Simulation summary

According to r2SCAN, GdPd2In (Fm-3m) has a density of states within about 0.2 eV of the Fermi level of 0.527 states/eV per atom, a mean Fermi velocity of 6.678 10⁵ m/s, a spin polarisation near the Fermi level of 1.20 % and a largest spin moment on one atom of 7.115 μB. According to r²SCAN+rVV10, PtTa3 (Pm-3n, no. 223) has a density of states within about 0.2 eV of the Fermi level of 1.173 states/eV per atom. At the PBEsol level, Ru3NbSi4 (R3, no. 146) (in the NbCo3Si4 lattice) shows a density of states within about 0.2 eV of the Fermi level of 0.484 states/eV per atom. According to LDA, MgHgS2 (I41/amd) has a density of states within about 0.2 eV of the Fermi level of 0.142 states/eV per atom. At the optB86b-vdW level, SrPtSn2Si (I4mm) shows a density of states within about 0.2 eV of the Fermi level of 0.281 states/eV per atom. At the MS2 level, L10 IrTa shows a density of states within about 0.2 eV of the Fermi level of 0.715 states/eV per atom and a mean Fermi velocity of 6.529 10⁵ m/s. According to LDA, Sc6Mg2C (Fm-3m, no. 225) (in the Mg2Sc6O lattice) has a density of states within about 0.2 eV of the Fermi level of 1.396 states/eV per atom. According to AM05, ordered In0.5Ga0.5BAs2 (Amm2, no. 38) (in the InGaB2P4 lattice) has a density of states within about 0.2 eV of the Fermi level of 0.043 states/eV per atom.